molybdenum in Im-3m, #229, strained along the (110) plane normal, no lateral cell relaxation by r²SCAN (remark: past the first instability in r2SCAN) => true tensile stress (at 21% tensile strain) 44.0 GPa, true tensile stress (at 24% tensile strain) 45.6 GPa, true tensile stress (at 27% tensile strain) 46.2 GPa, true tensile stress (at 30% tensile strain) 46.0 GPa, true tensile stress (at 33% tensile strain) 45.4 GPa, true tensile stress (at 36% tensile strain) 44.5 GPa
SiO2 in P3121, α-quartz structure, in tension along [0001], other stresses relaxed by PBEsol => true tensile stress (at 22.5% tensile strain) 28.6 GPa, true tensile stress (at 25% tensile strain) 33.3 GPa, true tensile stress (at 27.5% tensile strain) 38.2 GPa, true tensile stress (at 30% tensile strain) 43.3 GPa, true tensile stress (at 32.5% tensile strain) 48.5 GPa, true tensile stress (at 35% tensile strain) 53.6 GPa
titanium mononitride in Fm-3m, #225, under [221] uniaxial tensile stress by r²SCAN => true tensile stress (at 1% tensile strain) 4.64 GPa, true tensile stress (at 2.5% tensile strain) 11.3 GPa, true tensile stress (at 5% tensile strain) 21.6 GPa, true tensile stress (at 7.5% tensile strain) 30.9 GPa, true tensile stress (at 10% tensile strain) 38.9 GPa, true tensile stress (at 12.5% tensile strain) 45.5 GPa
gallium(III) nitride in P6₃mc, #186, ordered alloy with indium at a site fraction x = 1/4 on the gallium sublattice, hexagonal wurtzite, P3m1-symmetric Ga₃InN₄ cell with no net charge, containing pure In (0001) atomic layers, stretched along [0001], free of lateral and shear stress by RPBE => true tensile stress (at 13.2% tensile strain) 24.2 GPa, true tensile stress (at 13.8% tensile strain) 24.1 GPa, true tensile stress (at 14.4% tensile strain) 23.9 GPa, true tensile stress (at 15% tensile strain) 23.2 GPa
germanium in Fd-3m, #227, relaxed [100] tensile loading at a fixed hydrostatic pressure of 8 GPa, with the pressurized crystal as the stress and strain reference by RPBE => true tensile stress (at 1% tensile strain) 1.00 GPa, true tensile stress (at 2.5% tensile strain) 2.51 GPa, true tensile stress (at 5% tensile strain) 5.11 GPa, true tensile stress (at 7.5% tensile strain) 7.59 GPa, true tensile stress (at 10% tensile strain) 10.1 GPa, true tensile stress (at 12.5% tensile strain) 12.3 GPa
aluminium nitride in P6₃mc, #186, ordered alloy with antimony at a site fraction x = 1/8 on the nitrogen sublattice, wurtzite, charge-neutral Al₈N₇Sb supercell, space group P3m1, uniaxial tension along [0001], other stress components relaxed by r²SCAN => true tensile stress (at 10% tensile strain) 22.2 GPa
gallium(III) arsenide in F-43m, #216, ordered alloy with silicon at a site fraction x = 1/8 on the arsenic sublattice, cell formula Ga₈As₇Si, SG F-43m, charge 0, tensile axis [111], other σij = 0 by PBEsol => true tensile stress (at 1% tensile strain) 1.03 GPa, true tensile stress (at 2.5% tensile strain) 2.60 GPa, true tensile stress (at 5% tensile strain) 5.20 GPa, true tensile stress (at 7.5% tensile strain) 7.66 GPa, true tensile stress (at 10% tensile strain) 9.90 GPa, true tensile stress (at 12.5% tensile strain) 11.7 GPa
cobalt disilicide in Fm-3m, #225, CaF2-type, uniaxial tensile stress along [100] superimposed on a fixed hydrostatic pressure of 4 GPa, other stresses relaxed, stress and strain measured from the pressurized state by r²SCAN (remark: run without spin, though a magnetic state lies lower at the highest stress; past the first instability in r2SCAN) => true tensile stress (at 60% tensile strain) 46.9 GPa, true tensile stress (at 62.5% tensile strain) 46.7 GPa, true tensile stress (at 65% tensile strain) 46.4 GPa, true tensile stress (at 67.5% tensile strain) 45.9 GPa
TaAl3 in I4/mmm, D022 structure, in tension along [001], other stresses relaxed by r²SCAN (remark: past the first instability in r2SCAN) => true tensile stress (at 17.5% tensile strain) 31.0 GPa, true tensile stress (at 20% tensile strain) 32.3 GPa, true tensile stress (at 22.5% tensile strain) 33.1 GPa, true tensile stress (at 25% tensile strain) 33.3 GPa, true tensile stress (at 27.5% tensile strain) 33.0 GPa, true tensile stress (at 30% tensile strain) 32.3 GPa
RuAl in Pm-3m, in tension along [221], other stresses relaxed by RPBE (remark: past the first instability in r2SCAN) => true tensile stress (at 15% tensile strain) 22.3 GPa, true tensile stress (at 17.5% tensile strain) 22.8 GPa, true tensile stress (at 20% tensile strain) 22.6 GPa, true tensile stress (at 22.5% tensile strain) 22.3 GPa
nickel monosilicide in Pnma, #62, isostructural with MnP, axes chosen so that b < a < c, pulled parallel to [011], only the axial stress nonzero by PBEsol (remark: not well converged with the k-mesh, so an early peak may not be real) => true tensile stress (at 1% tensile strain) 2.37 GPa, true tensile stress (at 2.5% tensile strain) 5.49 GPa, true tensile stress (at 5% tensile strain) 9.05 GPa, true tensile stress (at 6.2% tensile strain) 9.70 GPa, true tensile stress (at 7.5% tensile strain) 9.90 GPa, true tensile stress (at 8.2% tensile strain) 9.91 GPa
W in Im-3m, under a constant hydrostatic pressure of 4 GPa, in tension along [111], other stresses relaxed, stress and strain counted from the hydrostatic state by RPBE => true tensile stress (at 15% tensile strain) 32.4 GPa, true tensile stress (at 17.5% tensile strain) 35.5 GPa, true tensile stress (at 20% tensile strain) 38.0 GPa, true tensile stress (at 22.5% tensile strain) 39.7 GPa, true tensile stress (at 25% tensile strain) 40.4 GPa, true tensile stress (at 27.5% tensile strain) 39.2 GPa
Cu in Fm-3m, under a constant hydrostatic tension of 2 GPa, in tension along [100], other stresses relaxed, stress and strain counted from the hydrostatic state by RPBE (remark: past the first instability in r2SCAN) => true tensile stress (at 12.5% tensile strain) 10.1 GPa, true tensile stress (at 15% tensile strain) 12.0 GPa, true tensile stress (at 17.5% tensile strain) 13.8 GPa, true tensile stress (at 20% tensile strain) 15.4 GPa, true tensile stress (at 22.5% tensile strain) 16.7 GPa, true tensile stress (at 25% tensile strain) 17.8 GPa
Si in Fd-3m, ordered alloy with C on 1 of 32 Si sites, neutral Si31C cell of symmetry I-43m, in tension along [111], other stresses relaxed by RPBE => true tensile stress (at 11.2% tensile strain) 15.9 GPa, true tensile stress (at 11.9% tensile strain) 16.4 GPa, true tensile stress (at 12.2% tensile strain) 16.4 GPa
C in P63/mmc, graphitic structure, in tension along [2-1-10], other stresses relaxed by optB88-vdW => true tensile stress (at 15% tensile strain) 97.0 GPa, true tensile stress (at 17.5% tensile strain) 103.8 GPa, true tensile stress (at 18.8% tensile strain) 107.0 GPa, true tensile stress (at 20% tensile strain) 109.2 GPa, true tensile stress (at 22.5% tensile strain) 112.2 GPa, true tensile stress (at 25% tensile strain) 112.9 GPa
iridium in Fm-3m, #225, under [210] uniaxial tensile stress by r²SCAN (remark: past the first instability in r2SCAN) => true tensile stress (at 8.8% tensile strain) 32.1 GPa, true tensile stress (at 10% tensile strain) 32.9 GPa, true tensile stress (at 11.2% tensile strain) 32.2 GPa, true tensile stress (at 12.5% tensile strain) 30.5 GPa
aluminium in Fm-3m, #225, relaxed [100] tensile loading at a fixed hydrostatic pressure of 4 GPa, with the pressurized crystal as the stress and strain reference by RPBE (remark: past the first instability in r2SCAN) => true tensile stress (at 20% tensile strain) 12.4 GPa, true tensile stress (at 22.5% tensile strain) 13.4 GPa, true tensile stress (at 25% tensile strain) 14.2 GPa, true tensile stress (at 27.5% tensile strain) 14.9 GPa, true tensile stress (at 30% tensile strain) 15.3 GPa, true tensile stress (at 32.5% tensile strain) 15.6 GPa
aluminium oxide in R-3c, #167, corundum phase, under uniaxial tensile stress in the [2-1-13] direction by PBEsol => true tensile stress (at 11.2% tensile strain) 25.8 GPa, true tensile stress (at 12.5% tensile strain) 23.9 GPa
NiAl in Pm-3m, under a constant hydrostatic tension of 2 GPa, in tension along [111], other stresses relaxed, stress and strain counted from the hydrostatic state by RPBE (remark: past the first instability in r2SCAN) => true tensile stress (at 27.5% tensile strain) 18.5 GPa, true tensile stress (at 30% tensile strain) 18.2 GPa
gallia in C2/m, #12, monoclinic β-gallia structure with a > c > b and β = 104°, tensile loading in the [101] direction, all other stresses zero by PBEsol => true tensile stress (at 15% tensile strain) 7.75 GPa
moly disilicide in I4/mmm, #139, C11b-type structure, tensile axis [101], uniaxial stress state by PBEsol => true tensile stress (at 1% tensile strain) 4.71 GPa, true tensile stress (at 2.5% tensile strain) 11.2 GPa, true tensile stress (at 5% tensile strain) 20.2 GPa, true tensile stress (at 7.5% tensile strain) 26.9 GPa, true tensile stress (at 10% tensile strain) 31.9 GPa
PtAl2 in Fm-3m, fluorite-type structure, in tension along [110], other stresses relaxed by r²SCAN => true tensile stress (at 15% tensile strain) 21.8 GPa, true tensile stress (at 17.5% tensile strain) 23.9 GPa
ruthenium metal in P6₃/mmc, #194, under [0001] uniaxial tensile stress by r²SCAN => true tensile stress (at 1% tensile strain) 5.74 GPa, true tensile stress (at 2.5% tensile strain) 13.9 GPa, true tensile stress (at 5% tensile strain) 25.9 GPa
CdTe in F-43m, in tension along [111], other stresses relaxed by PBEsol => true tensile stress (at 15% tensile strain) 6.88 GPa, true tensile stress (at 16.5% tensile strain) 7.03 GPa, true tensile stress (at 17% tensile strain) 7.01 GPa, true tensile stress (at 17.5% tensile strain) 6.95 GPa, true tensile stress (at 18.1% tensile strain) 6.86 GPa, true tensile stress (at 18.8% tensile strain) 6.66 GPa
gallium(III) phosphide in F-43m, #216, under [100] uniaxial tensile stress by r²SCAN => true tensile stress (at 30% tensile strain) 27.9 GPa, true tensile stress (at 32.5% tensile strain) 28.3 GPa, true tensile stress (at 35% tensile strain) 28.3 GPa, true tensile stress (at 37.5% tensile strain) 27.6 GPa
indium(III) phosphide in F-43m, #216, under [110] uniaxial tensile stress by r²SCAN => true tensile stress (at 15% tensile strain) 9.67 GPa, true tensile stress (at 17.5% tensile strain) 10.5 GPa, true tensile stress (at 20% tensile strain) 11.1 GPa, true tensile stress (at 22.5% tensile strain) 11.4 GPa, true tensile stress (at 24.1% tensile strain) 11.5 GPa, true tensile stress (at 25% tensile strain) 11.4 GPa
tungsten silicide in I4/mmm, #139, C11b, uniaxial tension along [100] superimposed on a constant 4 GPa hydrostatic pressure, remaining stresses relaxed, stress and strain zeroed at the hydrostatic state by r²SCAN (remark: past the first instability in r2SCAN) => true tensile stress (at 15% tensile strain) 42.2 GPa, true tensile stress (at 16.2% tensile strain) 42.2 GPa, true tensile stress (at 17.5% tensile strain) 39.5 GPa
LN in R3c, #161, structure type LiNbO₃, uniaxial strain ⊥ (11-20), laterally clamped by PBEsol => true tensile stress (at 1.2% tensile strain) 2.29 GPa, true tensile stress (at 3% tensile strain) 5.36 GPa, true tensile stress (at 6% tensile strain) 9.09 GPa, true tensile stress (at 7.5% tensile strain) 9.67 GPa, true tensile stress (at 8% tensile strain) 9.57 GPa, true tensile stress (at 9% tensile strain) 9.52 GPa
tantalum mononitride in P-6m2, #187, structure type WC, uniaxial strain ⊥ (10-10), laterally clamped by RPBE => true tensile stress (at 1.2% tensile strain) 7.00 GPa, true tensile stress (at 3% tensile strain) 16.7 GPa, true tensile stress (at 6% tensile strain) 30.8 GPa, true tensile stress (at 9% tensile strain) 41.8 GPa, true tensile stress (at 12% tensile strain) 49.8 GPa, true tensile stress (at 15% tensile strain) 54.9 GPa
IrO2 in P42/mnm, rutile-type structure, in tension along [100], other stresses relaxed by RPBE => true tensile stress (at 30% tensile strain) 41.0 GPa, true tensile stress (at 32.5% tensile strain) 36.9 GPa
tantalum metal in Im-3m, #229, relaxed [100] tensile loading at a fixed hydrostatic pressure of 4 GPa, with the pressurized crystal as the stress and strain reference by PBEsol => true tensile stress (at 15% tensile strain) 15.9 GPa, true tensile stress (at 16.6% tensile strain) 16.2 GPa, true tensile stress (at 17.5% tensile strain) 16.1 GPa, true tensile stress (at 18.8% tensile strain) 15.6 GPa, true tensile stress (at 20% tensile strain) 14.6 GPa
hafnium dioxide in P2₁/c, #14, baddeleyite, a < b < c, β = 100°, uniaxial tensile stress along [10-1] by RPBE (remark: past the peak, where the crystal may have given way) => true tensile stress (at 5.9% tensile strain) 8.58 GPa